First-principles data

WAlB MAB phase by GGA-PBEsol → twice the first moment of the Eliashberg function α²F(ω) 343 meV², logarithmic average phonon frequency ω_log 23.9 meV, Bc(0 K) 0 mT
Mg₂Cd (Cmcm, No. 63) by GGA-PBEsol → twice the first moment of the Eliashberg function α²F(ω) 93 meV², logarithmic average phonon frequency ω_log 13.2 meV
γ-MoC by GGA-PBEsol → twice the first moment of the Eliashberg function α²F(ω) 554 meV², logarithmic average phonon frequency ω_log 45.6 meV
1T-PtTe₂ by GGA-PBEsol → twice the first moment of the Eliashberg function α²F(ω) 66 meV², logarithmic average phonon frequency ω_log 12.2 meV
Ca₂Rh (Fm-3m, No. 225) by GGA-PBEsol → twice the first moment of the Eliashberg function α²F(ω) 46 meV², logarithmic average phonon frequency ω_log 9.6 meV
Y3CdO (Pm-3m) by GGA-PBEsol → twice the first moment of the Eliashberg function α²F(ω) 125 meV², logarithmic average phonon frequency ω_log 17.4 meV
Cu3AsSe4 (I-42m) by GGA-PBEsol → twice the first moment of the Eliashberg function α²F(ω) 61 meV², logarithmic average phonon frequency ω_log 10.9 meV
ThBiSb (I4/mmm, No. 139) by GGA-PBEsol → twice the first moment of the Eliashberg function α²F(ω) 29 meV², logarithmic average phonon frequency ω_log 8.9 meV
MgPd₂Cu (I4/mmm, No. 139) by GGA-PBEsol → twice the first moment of the Eliashberg function α²F(ω) 33 meV², logarithmic average phonon frequency ω_log 13.2 meV
LiRuIn₂ (Fm-3m, No. 225) by GGA-PBEsol → twice the first moment of the Eliashberg function α²F(ω) 83 meV², logarithmic average phonon frequency ω_log 12.1 meV, Bc(0 K) 0 mT
ZrCoGeH (P4/nmm, No. 129) by GGA-PBEsol → twice the first moment of the Eliashberg function α²F(ω) 954 meV², logarithmic average phonon frequency ω_log 27.8 meV, Bc(0 K) 0 mT
Pd2CdGa (P4/mmm) by GGA-PBEsol → twice the first moment of the Eliashberg function α²F(ω) 64 meV², logarithmic average phonon frequency ω_log 10.9 meV
SrRh₆SiSb₃ (P-6m2, No. 187) by r²SCAN → twice the first moment of the Eliashberg function α²F(ω) 81 meV², logarithmic average phonon frequency ω_log in r2SCAN 16.6 meV
CaGeH (R-3m) by GGA-PBEsol → twice the first moment of the Eliashberg function α²F(ω) 1043 meV², logarithmic average phonon frequency ω_log 29.5 meV